DFT results

GaAl3As4 (Pm) by PET-MAD-S 1.6 (machine-learned potential) → shear modulus (Hill average) 39.71 GPa, Young's modulus (Hill average) 99.72 GPa, Poisson's ratio (Hill average) 0.256, Vickers hardness (empirical estimate) 5.996 GPa, longitudinal speed of sound in a polycrystal 5.446 km/s, transverse speed of sound in a polycrystal 3.121 km/s
CdO, (001) film, about 12 Å thick by DFT-PBE (remark: doubtful) → work function 4.87 eV
WVS₄ (C2/m) by optB88-vdW (remark: doubtful) → density of states within about 0.4 eV of the Fermi level 0.447 states/eV per atom
WMoS₃Te (Pmn2₁), nanosheet, 1 layer by MACE-MPA-0+D3(BJ) (machine-learned potential) → cleavage energy 0.51 J/m2
GeCSn₁₄ (F4̄3m) by PET-MAD-S 1.6 (machine-learned potential) → volume 31.6 Å³/atom
Hf₂CN (R3̄m), neutral Hf vacancy defect (Vac_Hf), 28-atom cell, from the pure elements by revTPSS (remark: doubtful: it includes the strain energy of another functional's geometry) → formation energy 5.64 eV
Rb2BiAsO6 (Fm-3m) by DFT-r2SCAN → volume 13.5 Å³/atom
TaNbAsP (Imm2), Ge substitutional on As (Ge_As), 1 in 9 by DFT-PBEsol → substitution energy 0.98 eV
HfZrBr8 (P2), neutral Br interstitial, 30-atom cell by vdW-DF2 → net spin moment of the cell 1 μB, largest spin moment on one atom 0.427 μB
zinc-blende GaBi, Se substitutional on Bi (Se_Bi), 25% Se by DFT-PBE → lattice constant a 6.379 Å, mean distance from the doped site to its 4 nearest neighbours 2.689 Å, change in volume per atom -3.408 %
Pd₂Pt₄Ge₃ (Amm2), (010) surface plane, 17.4 Å film by PET-MAD-S 1.6 (machine-learned potential) → surface energy 1.37 J/m2
SnGe₂SeTe₂ (P3m1), neutral Te vacancy defect (Vac_Te) (6-fold site), 24-atom cell by DFT-PBEsol → calculated gap between filled and empty levels 0.000 eV
In₅Ga₂AlSb₈ (Amm2) by DFT-r2SCAN → formation energy -0.23 eV/atom
4H-SnS₂ by PBE+D3(BJ) → lattice constant a 3.663 Å, lattice constant c 11.62 Å, density 4.498 g/cm³, mean distance to the nearest neighbour 2.579 Å, mean spacing of the layers 5.809 Å; vs experiment: a = 3.645 Å (4H); SnS2 (hexagonal, P-3m1): density 4.5 g/cm³
CdSnSbBi (R3m) by DFT-PBE → density of states within about 0.4 eV of the Fermi level 0.192 states/eV per atom
BaSrO₂, (112̄0) thin film, about 8 Å thick ({110} on the underlying cubic axes), with Mg for the outermost Ba by DFT-r2SCAN → ionization energy 3.90 eV
CoFe (Imma), (001) surface plane, 7.9 Å film by DFT-PBEsol → work function 5.00 eV
Ta3CN2 (R32) by DFT-PBEsol → density of states within about 0.4 eV of the Fermi level 0.425 states/eV per atom
CdSnSi2O7 (C2) by HSE03 → calculated band gap 4.02 eV
B1 ZrN, (001) surface plane, 6.9 Å film by optB88-vdW → work function 2.57 eV; vs experiment: ZrN (Fm-3m): work function 3.9 eV
W₂MoS₆ (Cm), nanosheet, 3 layers by HSE06@PBE → calculated smallest direct gap 2.137 eV
CoNi2 (P-3m1), (0001) surface, 6.0 Å film by DFT-PBEsol → density of states within about 0.2 eV of the Fermi level 1.417 states/eV per atom, spin polarisation near the Fermi level -78.90 %, largest spin moment on one atom 1.751 μB
TiSb2, (101) film, about 11 Å thick, with Al for the outermost Sb by DFT-PBE → work function 3.82 eV
Si₅C₇ (P1) by SCAN → hole mass (harmonic mean over directions) 0.361 m_e, energy of mixing from Si and C in the P43212 structure 111.1 meV/atom
SnSi₃Ge₄ (Fmm2) by AM05 → volume 23.2 Å³/atom
L12 LuPd₃ by DFT (LDA) (remark: doubtful) → density of states within about 0.4 eV of the Fermi level 0.529 states/eV per atom
CaSn₃SeS₃ (P4/mmm) by MACE-MPA-0+D3(BJ) (machine-learned potential) → formation energy -0.95 eV/atom
Ta₂O₅ (Cmmm), (010) surface plane, 13.0 Å film by DFT-PBE → electron affinity 4.46 eV; vs experiment: Ta2O5 (phase not stated): electron affinity 3.3 eV
AlSb (F-43m), (110) surface, 17.5 Å film by RPBE → ionization energy 4.88 eV; vs experiment: ionisation energy 5.22 eV (single crystal, (110) face, 2e+17 carriers per cm³, 300 K, p-type, photoemission threshold)
Pb4HfNbTi2O12 (Amm2) by SevenNet-0 (machine-learned potential) → bulk modulus 101 GPa
Al₅PAs₃Sb (Imm2), (010) surface plane, 8.2 Å film by PET-MAD-S 1.6+D3(BJ) (machine-learned potential) → surface energy 0.92 J/m2
ZnCl₂ (P4₂/nmc), Sb substitutional on Zn (Sb_Zn), 1 in 8 by PBE+D3(BJ) → lattice constant a 3.699 Å, lattice constant c 11.04 Å, mean distance from the doped site to its 4 nearest neighbours 2.739 Å, change in volume per atom 4.490 %